DFT results

Within CCSD(T)//ωB97X-D3(BJ), gaseous InCl2(AsH3) (name: (arsine)dichloroindium) (remark: not checked against measurements) is found to have a vertical IP of 8.13 eV, an IE_ad of 7.01 eV, an EA_v of 2.25 eV, an adiabatic electron affinity EA_ad of 3.18 eV and a vertical photodetachment energy of the anion of 3.84 eV.
the reaction Rh(acac)(CO)2* → Rh(acac)(CO)* + CO* on Rh(111) precovered with 5.1 H per nm² (1.57 nm² cell, acac: acetylacetonate) was studied in r2SCAN+rVV10//rev-vdW-DF2 (remark: the same calculation in rev-vdW-DF2 missed its lab check on clean surfaces' barriers; the slab's lower magnetic state isn't used), where its energy barrier for the surface reaction from the adsorbed initial state equals 0.29 eV, its transition-state level on the energy profile, with the gas-phase reactant as zero equals -3.53 eV and its ΔEa,app (covered − clean), with gas-phase reference states equals 0.18 eV.
Within r2SCAN+rVV10, AlN(10-10), with one OH on each top Al and one H on each top N, after adsorbing 1.1 HF per nm² (0.93 nm² cell) (remark: a rebuilt layer, which a real surface needn't reach; from a provisional projection; the starting surface has a lower form) is found to have a mean F-Al ICOHP for added fluorine bonded to 1 Al of -7.03 eV and a mean F-Al bond order (ICOBI) for added F bonded to 1 Al of 0.54.
Within PBE0-D3(BJ), gaseous Zr(NMe2)3(OiPr) is found to have a Zr-N bond distance, center to ligand of 2.047 angstrom, a Zr-O bond distance, center to ligand of 1.945 angstrom, a q_IAO of the central Zr of 1.43 e and a q(Zr) of the central atom from Bader analysis of 2.45 e.
interstitial O in amorphous In-Ga-Zn oxide (In:Ga:Zn = 5:1:6) (at a site where it rests at charge 0 as a peroxide ion, with O bonded to Zn at 2.05 Å, Zn at 2.16 Å, In at 2.22 Å, and O bonded to Zn at 1.94 Å, Zn at 2.24 Å, In at 2.32 Å, Zn at 2.46 Å) was studied in r2SCAN (remark: a learned potential made the glass; not checked against measurements, and a related check on crystals missed; one site in one model), where its ε(0/2−) − Ev equals 0.49 eV.
Within ωB97M-V/SMD//B3LYP-D4, GeH₂(OH)–SGeH₃ + H2O (aqueous Ge–S cleavage, GeS₂ cluster model) (3 further explicit waters, in pure water, associative path) (remark: this method missed its lab check; rough, as its top isn't a saddle) is found to have a Gibbs energy of activation at 25 °C taken as the largest increase from the reactants or any preceding minimum of 95.1 kJ/mol and a log10 k (Eyring, per bond, k in s⁻¹, 25 °C, pure water) of -3.9.
Within r2SCAN-D4//ωB97X-D3(BJ), the gas-phase ion-pair formation e⁻ + ZnMe2(NHMe2) → ZnMe(NHMe2)⁺ + CH3⁻ + e⁻ (remark: not checked against measurements) is found to have a reaction threshold energy from thermochemistry at 0 K of 7.90 eV.
The reaction H(g) + H* → H2(g) (abstraction by a radical) at a surface Si atom on H-covered Si(001)-2×1 (2.36 nm² cell) was studied in r2SCAN+rVV10, where its difference in zero-point energy between the separated products and the separated reactants (products minus reactants) equals 0.06 eV.
Tris(acetylacetonato)ruthenium adsorbed on amorphous WO3 with 4.1 OH per nm² (a model of tungsten's native oxide) (1.46 nm² cell, gas at 10 Pa) was studied in transition-state theory on optB88-vdW//r2SCAN+rVV10 (remark: not checked against measurements; one patch of a glass that a learned potential made), where its log10(equilibrium coverage) of the molecularly adsorbed species at 250 °C, as a fraction of sites and with reactions neglected equals -0.2.
Within LAK ΔSCF on r2SCAN geometries, an O atom (neighbours Zn at 2.00 Å (which has 4 O), In at 2.04 Å (5 O), Ga at 2.04 Å (5 O), In at 2.33 Å (5 O); 2.92 Å from the defect) at an O vacancy (charge 0; the missing O was bonded to 2 In and 2 Zn; nearest metals Zn at 1.7 Å, In at 1.9 Å, In at 2.1 Å, Zn at 2.6 Å and Zn at 3.2 Å) in melt-quenched amorphous InGaZnO₄ (quench rate 270 K/ps) (remark: not checked against measurements; a learned potential made the glass) is found to have a ΔEB(O 1s) with respect to the pristine-film O average of -0.43 eV.
Within RPBE, Mn at the coincidence interface of Cu(111) with N-terminated TiN(111) (one solute atom per 0.66 nm², matched at 4:3 surface cells, rotated by 30°, TiN strained by -2.4% and -2.4%) (remark: not checked against measurements; an idealized interface, with no sites tried inside the TiN) is found to have a solute binding energy at the most stable site relative to a substitutional site in bulk Cu, negative if bound of -0.78 eV.
Within transition-state theory on rev-vdW-DF2 on r2SCAN+rVV10 geometries, one CO molecule in amorphous SiO₂ (low density) (remark: not checked against measurements; the glass is a bond-switching model; uncertain by an order of magnitude or more; a real film may be far more permeable) is found to have a common logarithm of the infinite-dilution permeability in mol m⁻¹ s⁻¹ Pa⁻¹ at T = 25 °C (median of 5 supercells) of -14.5, a common logarithm of the infinite-dilution permeability in mol m⁻¹ s⁻¹ Pa⁻¹ at T = 200 °C (median of 5 supercells) of -14.5, a common logarithm of the infinite-dilution permeability in mol m⁻¹ s⁻¹ Pa⁻¹ at T = 400 °C (median of 5 supercells) of -14.4 and a common logarithm of the infinite-dilution permeability in mol m⁻¹ s⁻¹ Pa⁻¹ at T = 900 °C (median of 5 supercells) of -14.1.